Task: estimate the r2SCAN meta-GGA result for Zr3Ir2PdZn3 (P-62m, #189).
Answer: absorptive part of the interband relative permittivity at 0.5 eV 115, absorptive part of the interband relative permittivity at 0.75 eV 54, absorptive part of the interband relative permittivity at 1 eV 43, absorptive part of the interband relative permittivity at 1.25 eV 23, absorptive part of the interband relative permittivity at 1.5 eV 17 and absorptive part of the interband relative permittivity at 2 eV 18

Q: What does r2SCAN meta-GGA give for Nb4AgGaC2 (P-6m2, #187)?
A: The absorptive part of the interband relative permittivity at 3 eV is 16 and the absorptive part of the interband relative permittivity at 5 eV is 10.

Task: estimate the r2SCAN meta-GGA result for Ca4Pt3Au (P4/mmm, #123).
Answer: absorptive part of the interband relative permittivity at 3 eV 5.7 and absorptive part of the interband relative permittivity at 5 eV 4.1

Q: What does r2SCAN meta-GGA give for Pt6Zn5In (Immm)?
A: The absorptive part of the interband relative permittivity at 0.5 eV is 46, the absorptive part of the interband relative permittivity at 0.75 eV is 19, the absorptive part of the interband relative permittivity at 1 eV is 14, the absorptive part of the interband relative permittivity at 1.25 eV is 16, the absorptive part of the interband relative permittivity at 1.5 eV is 14 and the absorptive part of the interband relative permittivity at 2 eV is 13.